Simulation summary

With PBEsol, we obtain for trigonal ordered BaAl₀.₅Ga₁.₅O₄ [P3, #143] an average ε_∞ of 3.370, a n_∞ (orientational average) of 1.836 and a n_e − n_o of -0.013. Calculations on rhombohedral RbK₃ZnP₂ [R3m, #160] with PBEsol (remark: doubtful) yield an average ε_∞ of 4.745 and a n_∞ (orientational average) of 2.178. With BLYP, we obtain for monoclinic ordered Sc₀.₃₇₅In₀.₁₂₅Al₀.₅N [Pm, #6] an average ε_∞ of 5.600 and a n_∞ (orientational average) of 2.366. With N12, we obtain for trigonal SrAg₂Te₂ [P3̄m1, #164] (remark: doubtful) an average ε_∞ of 9.542 and a n_∞ (orientational average) of 3.089. Calculations on monoclinic ordered CsUO₃Br₀.₅Cl₀.₅ [Pm, #6] with LDA+U yield an average ε_∞ of 3.346 and a n_∞ (orientational average) of 1.829. Calculations on cubic ordered AlSb₀.₇₅P₀.₂₅ [P4̄3m, #215] with r²SCAN (remark: doubtful) yield an average ε_∞ of 9.635 and a n_∞ (orientational average) of 3.104. Calculations on monoclinic ordered Mg₀.₅Zn₁.₅AgF₅ [Cm, #8] with PBEsol yield an average ε_∞ of 2.720 and a n_∞ (orientational average) of 1.649. Calculations on hexagonal ordered Sn₀.₅Si₀.₅O₂ [P6₃mc, #186] with EV93 yield an average ε_∞ of 2.160, a n_∞ (orientational average) of 1.470 and a n_e − n_o of 0.000.